According to r2SCAN+rVV10, a freestanding (110)-oriented rutile TiO$_2$ (P42/mnm) film 6 cation layers thick (2×1 cell, bare, doped with 2 In for Ti and 1 O vacancy per 38 Å² cell, dopants in the second cation layer) (remark: not checked against measurements) has an average effective coordination number (ECN) of indium atoms of 5.5, a mean In–ligand bond length of 2.100 Å, an average Bader charge of In of 2.00 e, a min. In–In pair distance of 3.60 Å, a d$_{min}$(In–V_O) of 3.34 Å and a mean change in the vectors of bonds distant from the dopant sites of 0.03 Å.